First-principles data

lanthanum iridium germanide (La<sub>4</sub>IrGe) (space group P2<sub>1</sub>/m) / r²SCAN / plasma frequency 1.92 eV / rms Fermi velocity 2.29 ×10⁵ m/s / resistivity times mean free path 33.0 ×10⁻¹⁶ Ω m² / lowest plasma frequency 1.81 eV / highest plasma frequency 2.00 eV / resistivity times mean free path along best axis 31.5 ×10⁻¹⁶ Ω m²
intermetallic Ni<sub>3</sub>Rh<sub>4</sub>Ir (space group C2/m) / r²SCAN / plasma frequency 4.68 eV / rms Fermi velocity 3.11 ×10⁵ m/s / resistivity times mean free path 7.84 ×10⁻¹⁶ Ω m² / lowest plasma frequency 4.28 eV / highest plasma frequency 4.98 eV / resistivity times mean free path along best axis 7.21 ×10⁻¹⁶ Ω m²
SrCaPdAu (space group Amm2) / r²SCAN / plasma frequency 3.95 eV / rms Fermi velocity 6.17 ×10⁵ m/s / resistivity times mean free path 21.2 ×10⁻¹⁶ Ω m² / lowest plasma frequency 3.33 eV / highest plasma frequency 4.49 eV / resistivity times mean free path along best axis 17.6 ×10⁻¹⁶ Ω m²
Ti3VW (space group P-1) / r²SCAN / plasma frequency 2.65 eV / rms Fermi velocity 2.11 ×10⁵ m/s / resistivity times mean free path 16.5 ×10⁻¹⁶ Ω m² / lowest plasma frequency 2.25 eV / highest plasma frequency 3.14 eV / resistivity times mean free path along best axis 12.9 ×10⁻¹⁶ Ω m²